First-principles data

Ti3Co3RhAl [C2221]; PET-OMat-S (machine-learned potential); bulk modulus: 156 GPa
WOS [P4/nmm, #129]; PBEsol+U; volume: 13.8 Å³/atom